monoclinic SnSi2GeO8 (space group P2, No. 3) was studied in rigid-ion Morse (force field) (remark: doubtful: it relaxed to a cell whose proportions differ from the given one's by over 8%), where its compression modulus equals 190 GPa.
Within PBEsol, an orthorhombic In3PSb2(010) slab (space group Imm2, No. 44) (20.1 Å thick layer) is found to have an electron affinity χ of 4.39 eV.
a B20 RuGe(001) slab (space group P213, No. 198) (4.8 Å thick layer) was studied in PBE, where its E_vac − EF equals 4.69 eV.
orthorhombic HfPtSi2 (space group Pmc21, No. 26) was studied in r2SCAN, where its electronic DOS in a window of about ±0.2 eV centered on the Fermi energy equals 0.435 states/eV per atom.